Computed values

amorphous In-Ga-Zn-O (In:Ga:Zn = 10:1:1), In atom (bonded to 6 O; 3.86 Å from the defect) at interstitial H (charge +1; as a hydroxyl; nearest metals Zn at 2.5 Å, In at 2.8 Å, In at 2.9 Å, In at 2.9 Å and In at 3.0 Å); LAK on r²SCAN geometries (remark: such values missed their lab check, which had only other elements; a learned potential made the glass); quadrupole coupling C_Q of ¹¹⁵In -258 MHz
amorphous In-Ga mixed oxide with a molar In-to-Ga ratio of 3:1, In atom (bonded to 6 O; 3.76 Å from the defect) at an O vacancy (charge 0; the missing O was bonded to 2 In and 1 Ga; nearest metals In at 1.6 Å, Ga at 1.6 Å, In at 2.3 Å, In at 3.2 Å and Ga at 3.5 Å); HSE06 on r²SCAN geometries (remark: such values missed their lab check, which had only other elements; a learned potential made the glass); quadrupole coupling C_Q of ¹¹⁵In -147 MHz
amorphous In-Ga-Zn-O (In:Ga:Zn = 1:2:1), In atom (bonded to 5 O; to 6 O without the defect; 3.41 Å from the defect) at an O vacancy holding one H (charge -1; as H on metal; the missing O was bonded to 1 In and 2 Ga; nearest metals Ga at 1.7 Å, Ga at 2.1 Å, Ga at 2.5 Å, In at 3.2 Å and In at 3.4 Å); HSE06 on r²SCAN geometries (remark: such values missed their lab check, which had only other elements; a learned potential made the glass; metals trap two of the electrons, and in HSE06 such forms are almost never as stable as charge +1; includes a lasting rearrangement of the glass); quadrupole coupling C_Q of ¹¹⁵In 270 MHz
amorphous In-Ga oxide (In:Ga = 1:1), In atom (bonded to 6 O at 2.07 to 2.45 Å), defect-free, quenched sample 7; r²SCAN with semicore states (remark: such values missed their lab check, which had only other elements; a learned potential made the glass); quadrupole coupling C_Q of ¹¹⁵In 217 MHz